DFT results

[G0W0@HSE06] orthorhombic La₂TiO₅, start: HSE06, carriers: electrons: assured density-of-states mass of the electrons by G0W0 = 2.72 mₑ, complexity factor of the electrons by G0W0 = 1.4, assured complexity factor of the electrons by G0W0 = 1.4